Calculated properties

Formula  Symmetry  Case  Functional  Remark  Result
WMoS3Se  -  sheet, -1% uniaxial strain in its plane, at right angles to a shortest lattice vector  PET-OMat-S (machine-learned potential)  without LO-TO splitting  ω_max(Γ) 431 cm^-1
NiZnC6N6  Fm-3m, #225  -  HSE06  -  electron band mass 3.24 m₀
OsRhPtNi  Pmmm  +3.6% biaxial strain in the (010) plane  MVS  -  density of states within about 0.2 eV of the Fermi energy 1.528 states/eV per atom; average Fermi velocity 2.840 10⁵ m/s
CdSnSeTe  -  sheet, under an in-plane biaxial strain of -1%  LDA  doubtful  electron work function 4.5 eV
Ba2Al7Sn  P-4m2, #115  -  PET-OMat-S (machine-learned potential)  -  lowest zone-centre optic mode frequency (negative when imaginary) 61.56 cm^-1
ordered Ba0.5Ca0.5Al2Se2Te2  C222, #21  -  SCAN  -  theoretical VBM–CBM gap 2.4 eV
chalcopyrite CuAlSe2  -  (100) in-plane biaxial strain of -1.5%  MACE-MPA-0 (machine-learned potential)  -  strain energy 2.392 meV per atom; direction-averaged in-plane stress σip (positive for tension) -1.153 GPa
LiRhCo2C  P4/mmm, #123  -  LDA  doubtful: it includes the strain energy of another functional's geometry  formation enthalpy 0.0 eV atom⁻¹